DFT results

[RPBE//r2SCAN+rVV10] OH-terminated α-cristobalite SiO₂(101) (4.9 single silanols/nm²), etch step (*O)SiF3 + HF(g) → *OH + SiF4(g) (HF breaking the last Si-O back bond; once the site has reacted with 2 HF), simulation cell with a 1.63 nm² cross-section parallel to the surface (remark: not checked against measurements): adsorption energy of the reactant in the initial state, negative when bound = -0.38 eV, reaction energy at infinite separation of both reactants and products = -0.47 eV, lowest reaction energy found among the sites, separated reactants to separated products = -0.52 eV, E(adsorbed products) − E(separated reactants) = -0.23 eV, desorption energy of the volatile product = -0.24 eV
[ωB97M-V//r2SCAN+rVV10] H-passivated Si(001)-(2×1) with nonrebonded SB step edges, reaction Si3H8(g) + H* → Si2H5* + SiH4(g) (exchange with a surface group; the molecule's Si atom gives one of its own H atoms to the leaving group, and takes the surface's) at a surface Si atom at a step's edge, cell cross-section 4.73 nm² parallel to the surface (remark: not checked against measurements): ΔE_ads before reaction (negative if bound) = -0.49 eV, E_rxn (separated products vs. separated reactants) = -0.31 eV, reaction energy excluding product desorption (separated reactants to adsorbed products) = -0.55 eV, desorption energy of the gas-phase product = 0.24 eV